DFT results

Task: estimate the r²SCAN result for monoclinic Ga2O3 (β phase, C2/m) with a substitutional Al density of 6.3×10²⁰/cm³ (1.67% of the Ga lattice sites) (periodic array of neutral dopants, site beside 6 O, at the undoped r2SCAN lattice, a competing form, moved to the site beside 4 O, site symmetry m) (remark: not checked against measurements).
Answer: energy relative to the preferred form with site symmetry m 0.06 eV, average first-shell distance around aluminum 1.773 Å, minimum nearest-neighbor bond length d_min of Al 1.764 Å, largest distance from Al to a nearest neighbor 1.799 Å and magnitude of the Al off-centring from the lattice site 0.01 Å

Task: estimate the r2SCAN+rVV10//rev-vdW-DF2 result for SiI2 adsorbed on the Si-terminated C54-TiSi2(111) surface precovered with 17.6 Si atoms/nm² (1.36 nm² cell) (remark: the same calculation in rev-vdW-DF2 missed its lab check on clean surfaces; the surface itself rearranges; the layer rearranges into a lower form than its reference; the layer has a lower arrangement that the search missed; the search may have missed a lower arrangement of the layer).
Answer: ΔE_ads (negative for stable adsorption) -3.32 eV

Q: What does GGA-PBEsol give for silicon atoms randomly occupying rhodium lattice sites in cubic Rh (space group Fm-3m) (12.0 per 100 lattice sites)?
A: The minimum Si–Si nearest-neighbor distance is 2.70 Å, the smallest separation between any silicon atom and its nearest rhodium neighbour is 2.39 Å and the minimum Rh–Rh nearest-neighbor distance is 2.54 Å.

Task: estimate the optB88-vdW//rev-vdW-DF2 result for Al(N(CH3)2)3Cl on the Al termination of Al3Ta(110) (remark: the same calculation in rev-vdW-DF2 missed its lab check).
Answer: formation energy E_f with respect to solid aluminum and gaseous CH4, NH3, HCl and H2 0.17 eV

Task: estimate the r2SCAN on r2SCAN+rVV10 geometries result for the reaction Si-C + H2O → Si-OH + H-C of one molecule with one Si-C bond in a-SiCN:H with 39 at.% H (modeled as Si36N22C28H54) (at one 1.89 Å bond picked for a low product, with the attacked Si bonded to 1 H, 1 N and 2 C, and the leaving C to 1 H and 3 Si at angles of 90°, 110° and 146° to the bond) (remark: not checked against measurements; the glass is a bond-switching model).
Answer: energy of the pre-reaction complex relative to the gas-phase molecule and the bare glass -0.27 eV

Q: What does r2SCAN-D4//ωB97X-D3(BJ) give for the gas-phase dissociative electron attachment e⁻ + Al(OAc)2 → Al(OAc) + OAc⁻ (remark: not checked against measurements)?
A: The reaction threshold energy from thermochemistry at 0 K is 1.02 eV.

Task: estimate the r2SCAN + Landauer transport result for the fcc Cu(111) / 1 atomic plane of hcp Ru(0001) / fcc Cu(111) junction (listed from the bottom up, matched at 13:12:13 surface cells, strained by up to 1.8%, each crystal's close-packed rows turned from the last one's by 16° then 16°, the two leads aligned) (remark: this method missed its lab check on sharp joins of pure metals; an idealized interface; a layer is distorted or partly rebuilt; it has moments that may be an artifact; a lower structure may exist).
Answer: specific resistance for spin-up electrons 0.771 fΩ m² and AR_↓ 0.982 fΩ m²

Task: estimate the HISS result for Y on Si's site in β-Si3N4 (space group P63/m) (net spin 1 μB at charge -2 and 0 μB at charge -3, in a metastable form at charge -2) (remark: one charge is never the lowest (negative U); such values missed their lab check).
Answer: ΔE_rel at q = -2, initial geometry q = -3 2.05 eV, dimensionless Huang–Rhys coupling constant S for the defect relaxing in charge state -2 from its charge -3 geometry 46, effective mode energy in charge state -2, one-dimensional -2/-3 configuration coordinate 42 meV, ΔE_rel at q = -3, initial geometry q = -2 1.90 eV, dimensionless Huang–Rhys coupling constant S for the defect relaxing in charge state -3 from its charge -2 geometry 45 and effective mode energy in charge state -3, one-dimensional -2/-3 configuration coordinate 39 meV

Task: estimate the rev-vdW-DF2 result for the reaction SiH* → H* + Si* on Ni/Si-terminated NiSi(111) (remark: this method missed its lab check).
Answer: energy barrier for the surface reaction from the adsorbed initial state 0.56 eV

Q: What does CCSD(T)//ωB97X-D3(BJ) give for the gas-phase protolysis AlH(CH3)2 + HCOOH → Al(HCOO)(CH3)2 + H2?
A: The heat of reaction ΔH at 298 K is -203.3 kJ/mol.

Q: What does r2SCAN+rVV10 give for a regular Al-Sn bond near the interface of amorphous Al2O3 on SnO(001) (0.7 Å into the SnO from interface 1, total charge 0, reaction: Al-Sn + H2 → Al-H + H-Sn) (remark: one path at one site in one model; not checked against measurements)?
A: The back-reaction barrier, Eb,rev is 0.21 eV.

Task: estimate the HSE06 on r2SCAN+rVV10 geometries result for tetragonal (P42/nmc) Hf0.25Zr0.75O2 with uncompensated vacancies on 6.25% of the O sites (stress-free, one quasi-random Zr24Hf8O60 cell) (remark: the same calculation in r2SCAN+rVV10 missed its lab check).
Answer: energy difference from the polar Pca2_1 phase, E − E(Pca2_1) 27.3 meV per formula unit

Task: estimate the r2SCAN+rVV10 result for a 2-atom ruthenium nucleus on the surface of monolayer MoS2 (remark: this method missed its lab check; reactions weren't searched for, so a lower one may exist).
Answer: ΔE (surface-bond-breaking vs lowest-energy intact configuration) -1.13 eV

Task: estimate the r2SCAN + harmonic transition-state theory result for an N vacancy near the Si3N4/polar-GaN interfaces (6.0 Å into the GaN from interface 2, the N face, (000-1), of GaN against Si3N4, total charge +2, reaction: H in the N vacancy → the vacancy + H on a nearby anion) (remark: one path at one site in one model; only H's modes are counted; no tunnelling; not checked against measurements).
Answer: forward H/D kinetic isotope effect at 125 °C 1.2 and forward H/D kinetic isotope effect at 400 °C 1.3

Q: What does r²SCAN give for an In atom (with a share of the trapped electrons; neighbours O at 2.12, 2.15 and 2.23 Å; nearest metal Ga at 2.72 Å; 3.9 Å from the defect) at an O vacancy holding one H (charge -1; as H on metal; the missing O was bonded to 2 In and 1 Ga; nearest metals Ga at 1.8 Å, In at 2.2 Å, In at 2.5 Å, Ga at 3.2 Å and In at 3.5 Å) in InGaZnO4 (amorphous, low density, 5.24 g/cm³) (remark: such values missed their lab check, which had only other elements; a learned potential made the glass; metals trap two of the electrons, and in HSE06 such forms are almost never as stable as charge +1; includes a lasting rearrangement of the glass)?
A: The ¹¹⁵In quadrupolar coupling constant C_Q is -306 MHz and the electric field gradient asymmetry parameter is 0.74.

Task: estimate the ωB97M-V//PBE0-D3(BJ) result for the gas-phase reaction S(OiPr)2 → SH(OiPr) + Me2CO (remark: not checked against measurements).
Answer: ΔH‡_298K for a single step 227.2 kJ/mol, ΔG^‡ for one step at 298 K, 1 bar 226 kJ/mol, ΔG^‡ for one step at 500 K, 1 bar 225 kJ/mol and ΔG^‡ for one step at 700 K, 1 bar 224 kJ/mol

Task: estimate the r²SCAN result for an O atom (bonded to 2 In and 2 Ga at 1.96 to 2.31 Å) in amorphous In-Ga oxide (In:Ga = 1:1) (defect-free, quenched sample 2) (remark: such values missed their lab check; a learned potential made the glass).
Answer: ¹⁷O QCC (C_Q) -0.69 MHz and electric field gradient asymmetry parameter 0.26

Q: What does rev-vdW-DF2//r2SCAN+rVV10 give for the reaction Y* + 3 F* + Hacac(g) → Y vacancy + YF2(acac)(g) + HF(g) at a top Y atom (originally bonded to 8 F) on (010) surface of YF3 (1.66 nm² cell) (remark: r2SCAN+rVV10 missed its lab check on which materials etch)?
A: The ΔE_rxn per atom removed (overall reaction) is 4.85 eV.

Task: estimate the r²SCAN result for B on Si's site in HfSiO4 (space group I41/amd) (in its lowest form at each charge) (remark: not checked against measurements).
Answer: min eig(Pij), elastic dipole tensor, q = -1, EF − E_VBM = 0 (positive for expansion) -12.7 eV, intermediate principal double-force moment of the defect (elastic dipole, positive = expansive), charge -1, Fermi level at the top of the valence band -8.1 eV and elastic dipole tensor, max. principal value (q = -1, EF at VBM, > 0 for expansion) -8.1 eV

Q: What does binary-encounter-Bethe (BEB) theory on Hartree-Fock orbitals with an ωB97M-V threshold give for gaseous WCl3 (name: tungsten trichloride) (remark: not checked against measurements; Hartree-Fock's electronic state may differ from DFT's)?
A: The 10 eV total electron ionisation (EI) cross-section is 0.237 Å², the 12 eV total electron ionisation (EI) cross-section is 0.585 Å², the 15 eV total electron ionisation (EI) cross-section is 1.80 Å², the 20 eV total electron ionisation (EI) cross-section is 5.30 Å², the 30 eV total electron ionisation (EI) cross-section is 9.68 Å² and the 50 eV total electron ionisation (EI) cross-section is 13.1 Å².

Task: estimate the r2SCAN+rVV10//rev-vdW-DF2 result for the reaction SiH* → H* + Si* on Si-terminated TiSi(210) (axes b < c < a) (remark: the same calculation in rev-vdW-DF2 missed its lab check).
Answer: energy barrier for the surface reaction from the adsorbed initial state 0.32 eV

Q: What does ωB97M-V/SMD//B3LYP-D4 give for the gallium silicate wet-etch step in which aqueous HF2⁻ cleaves the Ga–O bond of the model cluster [Ga(OH)3-OSi(OH)3]⁻ (3 further explicit waters, etchant at 1 mol/L, a path on which the metal first binds the new group) (remark: this method missed its lab check; continuum solvation is poor at so high a charge; includes the metal's uptake of water; the metal may hold too few waters; forms with a further bridge, which can be much lower, were left out)?
A: The relative Gibbs energy of the post-reaction complex (25 °C, separated reactants as zero) is 6.1 kJ/mol.

Task: estimate the harmonic transition-state theory on optB88-vdW//rev-vdW-DF2 result for the surface reaction AlH(CH3)2F* + TiF3* → Al(CH3)2F* + TiHF3* on the Al-terminated γ-TiAl(110) surface (remark: the same calculation in rev-vdW-DF2 missed its lab check on barriers; a lower minimum lies just before the saddle).
Answer: log10 of the forward rate constant in s⁻¹ at 200 °C, per site at unit coverages 13.0, log10 of the forward rate constant in s⁻¹ at 300 °C, per site at unit coverages 12.7 and log10 of the forward rate constant in s⁻¹ at 400 °C, per site at unit coverages 12.5

Task: estimate the HSE06 on r2SCAN geometries result for an O atom (bonded to 1 In, 1 Ga and 1 Zn; 3.01 Å from the defect) at an O vacancy holding one H (charge -1; as H on metal; the missing O was bonded to 1 In, 2 Ga and 1 Zn; nearest metals Zn at 1.5 Å, Ga at 1.8 Å, Ga at 2.1 Å, Zn at 2.6 Å and In at 3.6 Å) in amorphous phase of In-Ga-Zn-O with 2:3:1 cation stoichiometry (remark: such values missed their lab check; a learned potential made the glass; metals trap two of the electrons, and in HSE06 such forms are almost never as stable as charge +1; the sign means little, as η is near 1).
Answer: ¹⁷O QCC (C_Q) 4.62 MHz

Task: estimate the ωB97M-V//ωB97X-D3(BJ) result for gaseous GeH2(PMe3) (name: dihydrido(trimethylphosphine)germanium) (remark: the ion is at best metastable).
Answer: Ge 4p weight in the excess-electron MO of the fragmented anion 99 % and spatial extent (rms radius) of the excess-electron orbital in the fragmented anion 2.0 Å

Task: estimate the r2SCAN+rVV10 result for Sr-substituted polar orthorhombic ZrO2 with Sr on 3.12% of cation sites and 1.56% of the O sites vacant to compensate it ((001) film at +1% biaxial strain, one quasi-random Zr31SrO63 cell).
Answer: mean qB(Sr) 1.59 e, mean qB(Zr) 2.69 e and mean qB(O) -1.35 e

Q: What does DLPNO-CCSD(T)/CBS//B3LYP-D4 plus ωB97M-V/SMD solvation with no outer waters give for the aqueous equilibrium [B(OH)4]⁻ + C3H4O4 ⇌ [B(C3H2O4)(OH)2]⁻ + 2 H2O (ligand, in any protonation state: malonate) (remark: not checked against measurements, and ωB97M-V/SMD's mean absolute error on binding constants is 8.1 log units)?
A: The log_10 K (25 °C) is 12.1.

Task: estimate the r2SCAN-D4//ωB97X-D3(BJ) result for the H-loss channel forming GeCl⁻ in DEA to gaseous GeHCl (remark: not checked against measurements).
Answer: reaction threshold energy from thermochemistry at 0 K 1.32 eV

Q: What does r2SCAN+rVV10 give for SiH2(ads) on clean Co(0001) (coverage 1.19 per nm², intact)?
A: The adsorbate charge state from Bader charge analysis (net charge, electron gain negative) is 0.10 e, the work function change upon adsorption is -0.32 eV and the absolute Hirshfeld spin moment of the adsorbate is 0.09 μB.

Q: What does r2SCAN + T-matrix and Boltzmann transport give for a Bi-on-Mg substitution in MgO (charge +1, no free-carrier scattering, 1e20 defects/cm³) (remark: this method missed its lab check on dopants that give free carriers; the defect's scattering is probably a little low)?
A: The lattice thermal conductivity κL at 200 K is 42.9 W/(m·K), the lattice thermal conductivity κL at 400 K is 26.2 W/(m·K) and the lattice thermal conductivity κL at 600 K is 18.3 W/(m·K).

Q: What does B2GP-PLYP-D3(BJ)//ωB97X-D3(BJ) give for the gas-phase dissociation ZnMe2(NH3) → ZnMe(NH3) + CH3 (remark: not checked against measurements)?
A: The bond cleavage energy at 0 K is 3.11 eV.

Task: estimate the HSE result for H at an interstitial site in monoclinic O2Zr (space group P2_1/c) (charge 0, spin 1/2, about C1 symmetry, nucleus: O with 4 Zr at 2.15 to 2.26 Å, 3.88 Å from the atom with the most spin) (remark: this charge is never the stable one).
Answer: isotropic part of the ¹⁷O hyperfine tensor -0.81 MHz, A_dip(¹⁷O) (A∥ = A_iso + 2A_dip) -2.83 MHz, ¹⁷O CQ -0.63 MHz, asymmetry parameter η 0.38, atomic spin population (Voronoi partitioning) 0.030 electrons and Np↑ − Np↓ in the atom's PAW sphere 0.009 electrons